HSE06 predicts that Nb2C (Pnnm) has an electronic DOS in a window of about ±0.2 eV centered on the Fermi energy of 0.273 states/eV per atom.
r2SCAN+SOC gives LaCu2Pt3 (Cmmm) an E_f of -0.7 eV/atom.